formula	symmetry	method	HSE06 direct–fundamental gap difference including SOC [eV]	HSE06 band gap reduction due to spin-orbit coupling [eV]
K3P	P63/mmc, hexagonal	HSE06 with spin-orbit coupling	0.07	0.00